α-cristobalite SiO₂(101) surface with 2.4 OSi(CH3)3 and 2.4 OH groups per nm², C atom (in a molecule with no bond to the surface; bonded to 2 C; one of 2 alike) of intact adsorbed 3-hexyne, at a coverage of 0.61/nm² | r²SCAN+rVV10 (remark: one of several forms of this termination; at best metastable, as a reacted form is lower) | minimum bond distance r_min(C–C) 1.21 angstrom | largest bond length d(C–C) 1.46 angstrom | height above the topmost non-hydrogen atom of the adsorbate-free surface -0.6 angstrom